First-principles data

We ran r²SCAN on Cs(H₃PO₄)(H₂PO₄) (P2₁/c, monoclinic) and found that its E(VB) − E(VB−1) is 0.00 eV.
We ran r2SCAN+rVV10 on KGaGe₂F₈ (P1̄, triclinic) and found that its E(VB) − E(VB−1) is 0.85 eV.
When CsTlMgBr₆ (P312, trigonal) is calculated with r2SCAN+rVV10, the E(VB) − E(VB−1) is 0.00 eV.
We ran r2SCAN+rVV10 on C13H18BrNO (P21) and found that its E(VB) − E(VB−1) is 0.00 eV.